Simulation summary

Task: estimate the transition-state theory on optB88-vdW//r2SCAN+rVV10 result for tetrakis(dimethylamido)hafnium adsorbed on a full inhibitor layer of acetone (bound by acetone → C3H5O* + ½ H2; 4.7 per nm²) on clean W(110) (1.48 nm² supercell) (remark: not checked against measurements; with estimated vibrations).
Answer: Arrhenius activation energy of molecular desorption at 250 °C 0.84 eV, log10 of the molecular desorption rate constant in s⁻¹ at 150 °C 9.0, log10 of the molecular desorption rate constant in s⁻¹ at 250 °C 11.0 and log10 of the molecular desorption rate constant in s⁻¹ at 350 °C 12.3

Q: What does transition-state theory on rev-vdW-DF2//r2SCAN+rVV10 give for bis(ethylcyclopentadienyl)ruthenium adsorbed on a full inhibitor layer of 1-hexene (bound by BuCHCH2 → C6H11* + ½ H2; 4.4 per nm²), less one molecule per cell, on clean Ru(0001) (1.57 nm² supercell) (remark: not checked against measurements; with estimated vibrations)?
A: The Arrhenius activation energy of molecular desorption at 250 °C is 0.77 eV, the log10 of the molecular desorption rate constant in s⁻¹ at 150 °C is 9.1, the log10 of the molecular desorption rate constant in s⁻¹ at 250 °C is 10.8 and the log10 of the molecular desorption rate constant in s⁻¹ at 350 °C is 12.0.

Q: What does transition-state theory on rev-vdW-DF2//r2SCAN+rVV10 give for tetrakis(ethylmethylamido)hafnium adsorbed on amorphous SiO2 with 4.1 Si-CH3 groups/nm² (1.45 nm² supercell) (remark: not checked against measurements; one patch of a glass that a learned potential made; the slab may have a lower form)?
A: The Arrhenius activation energy of molecular desorption at 250 °C is 0.66 eV, the log10 of the molecular desorption rate constant in s⁻¹ at 150 °C is 11.3 and the log10 of the molecular desorption rate constant in s⁻¹ at 250 °C is 12.8.

Q: What does transition-state theory on optB88-vdW//r2SCAN+rVV10 give for MoO2Cl2 adsorbed on a full inhibitor layer of butylphosphonic acid (bound by BuPO3H2 + OH* → PC4H10O3* + H2O; 1.4 per nm²), less one molecule per cell, on amorphous WO3, OH coverage 4.1 nm⁻² (native WOx model) (1.46 nm² supercell) (remark: not checked against measurements; one patch of a glass that a learned potential made; with estimated vibrations)?
A: The Arrhenius activation energy of molecular desorption at 400 °C is 0.83 eV, the log10 of the molecular desorption rate constant in s⁻¹ at 250 °C is 9.8, the log10 of the molecular desorption rate constant in s⁻¹ at 400 °C is 11.6 and the log10 of the molecular desorption rate constant in s⁻¹ at 550 °C is 12.8.

Q: What does transition-state theory on optB88-vdW//r2SCAN+rVV10 give for tricarbonyl(trimethylenemethane)ruthenium adsorbed on a full inhibitor layer of butanethiol (bound by BuSH + F* → C4H9S* + HF; 4.2 per nm²), less one molecule per cell, on amorphous HfO2 bearing 6.7 fluorine atoms per square nanometer (1.19 nm² supercell) (remark: not checked against measurements; one patch of a glass that a learned potential made; the slab has a lower form; with estimated vibrations)?
A: The Arrhenius activation energy of molecular desorption at 250 °C is 0.83 eV, the log10 of the molecular desorption rate constant in s⁻¹ at 150 °C is 7.6, the log10 of the molecular desorption rate constant in s⁻¹ at 250 °C is 9.5 and the log10 of the molecular desorption rate constant in s⁻¹ at 350 °C is 10.8.

Task: estimate the transition-state theory on r2SCAN+rVV10 result for MoCl5 adsorbed on a full inhibitor layer of FC6H4NH2 (bound by FC6H4NH2 → C6H5NF* + ½ H2; 2.6 per nm²), less one molecule per cell, on bare Mo(110) (1.54 nm² cell) (remark: not checked against measurements; its electronic state is in doubt; with estimated vibrations).
Answer: Arrhenius activation energy of molecular desorption at 400 °C 5.19 eV, log10(A_des / s⁻¹) for molecular desorption at 400 °C 18.1, log10 of the molecular desorption rate constant in s⁻¹ at 250 °C -31.9, log10 of the molecular desorption rate constant in s⁻¹ at 400 °C -20.8 and log10 of the molecular desorption rate constant in s⁻¹ at 550 °C -13.7

Task: estimate the transition-state theory on r2SCAN+rVV10 result for Mo(C6H6)2 adsorbed on a full inhibitor layer of acetylacetone (enol) (bound by Hacac + NH2* → C5H7O2* + NH3; 3.4 per nm²) on amorphous Si3N4 with 4.3 NH2 and 4.3 NH per nm² (1.16 nm² cell) (remark: not checked against measurements; a structure isn't fully relaxed; one patch of a glass that a learned potential made; the slab has a lower form; with estimated vibrations).
Answer: Arrhenius activation energy of molecular desorption at 250 °C 0.51 eV, log10(A_des / s⁻¹) for molecular desorption at 250 °C 16.4, log10 of the molecular desorption rate constant in s⁻¹ at 150 °C 10.3, log10 of the molecular desorption rate constant in s⁻¹ at 250 °C 11.5 and log10 of the molecular desorption rate constant in s⁻¹ at 350 °C 12.3

Q: What does transition-state theory on optB88-vdW//r2SCAN+rVV10 give for MoCl5 adsorbed on a full inhibitor layer of benzoic acid (bound by PhCOOH → C7H5O2* + ½ H2; 5.6 per nm²) on bare TiN(100) surface (1.78 nm² supercell) (remark: not checked against measurements; each molecule is taken to wait as the bound ion; the adsorbed precursor is ionized, so this holds only at about one per cell; with estimated vibrations)?
A: The Arrhenius activation energy of molecular desorption at 400 °C is 1.76 eV, the log10 of the molecular desorption rate constant in s⁻¹ at 250 °C is -0.2, the log10 of the molecular desorption rate constant in s⁻¹ at 400 °C is 3.7 and the log10 of the molecular desorption rate constant in s⁻¹ at 550 °C is 6.0.

Task: estimate the transition-state theory on rev-vdW-DF2//r2SCAN+rVV10 result for tricarbonyl(trimethylenemethane)ruthenium adsorbed on clean Cu(110) (1.08 nm² supercell) (remark: this method missed its lab check on desorption; the adsorbed molecule has a nearly broken bond).
Answer: Arrhenius activation energy of molecular desorption at 250 °C 2.09 eV, log10 of the molecular desorption rate constant in s⁻¹ at 150 °C -6.3, log10 of the molecular desorption rate constant in s⁻¹ at 250 °C -1.5, log10 of the molecular desorption rate constant in s⁻¹ at 350 °C 1.7 and log10 of the molecular desorption rate constant in s⁻¹ at 450 °C 4.0

Task: estimate the transition-state theory on r2SCAN+rVV10 result for trimethoxy(propyl)silane adsorbed on w-CoO(0001) with a bridging OH density of 5.7 × 10¹⁴ cm⁻² (Co native oxide model) (1.40 nm² supercell) (remark: not checked against measurements; includes a rearrangement of the surface).
Answer: Arrhenius activation energy of molecular desorption at 250 °C 1.42 eV, log10(A_des / s⁻¹) for molecular desorption at 250 °C 22.5, log10 of the molecular desorption rate constant in s⁻¹ at 150 °C 5.6, log10 of the molecular desorption rate constant in s⁻¹ at 250 °C 8.8, log10 of the molecular desorption rate constant in s⁻¹ at 350 °C 11.0 and log10 of the molecular desorption rate constant in s⁻¹ at 450 °C 12.6

Task: estimate the transition-state theory on r2SCAN+rVV10 result for bis(ethylcyclopentadienyl)ruthenium adsorbed on a full inhibitor layer of butanethiol (bound by BuSH + OH* → C4H9S* + H2O; 4.1 per nm²) on amorphous MoO3 with 4.1 OH per nm² (a model of molybdenum's native oxide) (1.46 nm² cell) (remark: not checked against measurements; one patch of a glass that a learned potential made; with estimated vibrations).
Answer: Arrhenius activation energy of molecular desorption at 250 °C 0.80 eV, log10(A_des / s⁻¹) for molecular desorption at 250 °C 18.2, log10 of the molecular desorption rate constant in s⁻¹ at 150 °C 8.7, log10 of the molecular desorption rate constant in s⁻¹ at 250 °C 10.5 and log10 of the molecular desorption rate constant in s⁻¹ at 350 °C 11.8

Q: What does transition-state theory on r2SCAN+rVV10 give for H2O adsorbed on a full inhibitor layer of ethanol (bound by EtOH → C2H5O* + H*; 5.1 per nm²) on clean C54-TiSi2(001) (1.57 nm² supercell) (remark: this method missed its lab check on layers' densities and losses; the reference surface relaxed to a lower form; the slab has a lower form)?
A: The Arrhenius activation energy of molecular desorption at 250 °C is 0.36 eV, the log10(A_des / s⁻¹) for molecular desorption at 250 °C is 15.6, the log10 of the molecular desorption rate constant in s⁻¹ at 150 °C is 11.3, the log10 of the molecular desorption rate constant in s⁻¹ at 250 °C is 12.1, the log10 of the molecular desorption rate constant in s⁻¹ at 350 °C is 12.7 and the log10 of the molecular desorption rate constant in s⁻¹ at 450 °C is 13.0.